Calculated properties

Compound & Symmetry & System & Functional & Remark & Defect formation energy [eV] \\
\hline
CaAu2 intermetallic & Imma, orthorhombic & neutral N at an interstitial site (N_i), 24-atom cell, Ca-rich & SevenNet-l3i5 (machine-learned potential) & - & 1.56 \\
TiTa5Pt2 intermetallic & P-4m2, tetragonal & neutral Ta-on-Ti antisite (Ta_Ti), 32-atom cell, from the pure elements & r2SCAN & - & 0.56 \\
Sc2Fe3Ir intermetallic & R-3m, rhombohedral & neutral Fe-on-Sc antisite (Fe_Sc), 24-atom cell, from the pure elements & PBEsol & - & 1.83 \\
BaMg2 & P63/mmc & neutral Mg vacancy (12-fold site), 36-atom cell, Ba-rich & HSE06 & doubtful: it includes the strain energy of another functional's geometry & 0.68 \\
In5AlPSb5 & P1, triclinic & neutral O at an interstitial site (O_i), 36-atom cell, from the pure elements & HSE06 & doubtful: it includes the strain energy of another functional's geometry & -2.13 \\
D019 Mg3Y & - & neutral H at an interstitial site (H_i), 24-atom cell, Mg-rich & rSCAN & doubtful: it includes the strain energy of another functional's geometry & -0.55 \\
zirconium niobium oxide ZrNbO4 & C2/m, monoclinic & neutral Zr vacancy defect (v_Zr), 36-atom cell, from the pure elements & PBEsol & - & 3.34 \\
Zr4MoIr3 & I4/mmm & neutral Zr vacancy, 32-atom cell, from the pure elements & vdW-DF2 & doubtful: it includes the strain energy of another functional's geometry & 2.10 \\
palladium gold bismuth antimonide Pd3AuBi2Sb6 & R-3, rhombohedral & neutral Bi-on-Au antisite (Bi_Au), 48-atom cell, from the pure elements & PBEsol & - & 0.95 \\
gunningite (H2ZnSO5) & - & neutral Zn vacancy defect (v_Zn), 36-atom cell, from the pure elements & optB88-vdW & doubtful: it includes the strain energy of another functional's geometry & 6.87 \\
Ge7C & P-43m & neutral C vacancy, 32-atom cell, C-rich & PBEsol & - & -0.61 \\
calcium nickel silicide Ca3Ni4Si4 & I-43m, cubic & neutral Ca vacancy defect (v_Ca), 33-atom cell, from the pure elements & optB86b-vdW & doubtful: it includes the strain energy of another functional's geometry & 2.41 \\
copper niobium tungsten telluride Cu6NbWTe8 & P-4m2, tetragonal & neutral Cu vacancy defect (v_Cu) (site 2 of 3), 32-atom cell, from the pure elements & BEEF-vdW & doubtful: it includes the strain energy of another functional's geometry & -0.11 \\
Si2CGe & Pmc21, orthorhombic & neutral Si vacancy defect (v_Si) (site 2 of 4), 32-atom cell, from the pure elements & SevenNet-0 (machine-learned potential) & doubtful: it relaxed to a cell whose proportions differ from the given one's by over 8% & 1.61 \\
Mg5Rh2Pt intermetallic & Pbam, orthorhombic & neutral Mg vacancy defect (v_Mg) (13-fold site), 32-atom cell, from the pure elements & PBEsol & - & 2.36 \\
ordered Hf0.5Ti1.5Cu & P4mm, tetragonal & neutral Cu vacancy defect (v_Cu) (13-fold site), 24-atom cell, from the pure elements & r2SCAN & - & 1.45 \\